GaPtCa (No. 194) was studied in r2SCAN meta-GGA, where its small-sphere absorption in water over the 400–700 nm range equals 27 μm²/μm³ and its small-sphere absorption in water over the 700–1350 nm range equals 12 μm²/μm³.

Within r2SCAN meta-GGA, monoclinic lithium sulfate is found to have a modulus of rigidity of 18.5 GPa, a Young's modulus of elasticity of 48.1 GPa, a Poisson's ratio ν of 0.30, a density ρ of 2.24 g/cm^3, a hydrostatic bulk modulus of 39.6 GPa and an A$_U$ of 0.25. Measurements on it find a density of 2.22 g/cm³ (given as specific gravity). Measurements on Li2SO4 (fcc, Fm-3m) find a bulk modulus of 19.7 GPa (single crystal, 920 K, calculated from measured elastic constants, Brillouin scattering).

Within r2SCAN meta-GGA, Au$_3$AgSr$_3$ (No. 12) is found to have an elastic tensor component C$_{46}$ of 1.2 GPa.

Ga$_2$Au$_2$La (No. 129) was studied in r2SCAN meta-GGA, where its La 5d orbital occupancy per atom equals 2.1, its normalized first moment of the occupied La 5d projected density of states about E$_F$ equals -2.44 eV, its La 4f orbital occupancy per atom equals 0.2, its normalized first moment of the occupied La 4f projected density of states about E$_F$ equals -1.93 eV, its Au 5d orbital occupancy per atom equals 9.5 and its normalized first moment of the occupied Au 5d projected density of states about E$_F$ equals -5.15 eV.

Within HSE06 hybrid DFT, CaBiO2I (Cmcm) is found to have a calculated smallest direct gap of 4.12 eV, a calculated E$_{gap}$ with SO coupling of 3.46 eV and a calculated minimum vertical band gap in the presence of SOC of 3.61 eV.

Ga$_8$Ag$_2$Rh (No. 12) was studied in r2SCAN meta-GGA, where its real part of the dielectric constant at a wavelength of 633 nm equals -10 and its imaginary relative permittivity (2nk) at 633 nm equals 40.

ZnHf$_2$Sb (No. 11) was studied in r2SCAN meta-GGA, where its DOS at the Fermi level equals 0.43 per eV per atom.

BaSrSi (Pnma) was studied in r2SCAN meta-GGA, where its Ba 5p orbital occupancy per atom equals 6.0, its normalized first moment of the occupied Ba 5p projected density of states about the VBM equals -13.55 eV, its Si 3p orbital occupancy per atom equals 4.3 and its normalized first moment of the occupied Si 3p projected density of states about the VBM equals -0.76 eV.

Pt$_4$PdTa (No. 12) was studied in r2SCAN meta-GGA, where its volume equals 15.4 Å³/atom.

GaZn$_3$Pt$_3$ (No. 166) was studied in r2SCAN meta-GGA, where its Zn-site V$_{zz}$ equals 7.48 ×10²¹ V/m², its η$_Q$(Zn) equals 0.19, its magnitude of the Zn quadrupole coupling constant equals 22.1 MHz, its highest nuclear quadrupole resonance frequency of zinc equals 6.57 MHz, its Ga-site V$_{zz}$ equals 8.37 ×10²¹ V/m² and its η$_Q$(Ga) equals 0.00.

Within r2SCAN meta-GGA, RbGeH$_3$ (germylrubidium) (No. 11) is found to have an avg. Bader vol. (Rb) of 29.1 Å³, an avg. Bader vol. (Ge) of 26.7 Å³ and an avg. Bader vol. (H) of 12.7 Å³.

Fe$_2$La$_2$Si$_2$B (No. 12) was studied in r2SCAN meta-GGA, where its La 5d orbital occupancy per atom equals 2.2, its normalized first moment of the occupied La 5d projected density of states about E$_F$ equals -2.58 eV, its La 4f orbital occupancy per atom equals 0.2, its normalized first moment of the occupied La 4f projected density of states about E$_F$ equals -1.83 eV, its Fe 3d orbital occupancy per atom equals 6.9 and its normalized first moment of the occupied Fe 3d projected density of states about E$_F$ equals -2.13 eV.

Within r2SCAN meta-GGA, VAc$_3$N$_5$ (No. 140) is found to have a J$_s$ of 0.078 T and a spin polarization ratio at the Fermi level of -90 %.

In$_3$Zn$_8$La$_3$ (No. 71) was studied in r2SCAN meta-GGA, where its avg. Bader vol. (La) equals 23.2 Å³, its avg. Bader vol. (Zn) equals 19.1 Å³ and its avg. Bader vol. (In) equals 25.4 Å³.

Within r2SCAN meta-GGA, Ir$_5$RhY$_6$ (No. 65) is found to have a density of states at the Fermi level with spin-orbit coupling of 0.28 per eV per atom and a cohesive energy with SOC of 5.99 eV/atom.

Within r2SCAN meta-GGA, Zr6ZnGa2 (P-62m) is found to have a net magnetization of 0.00 μB per atom.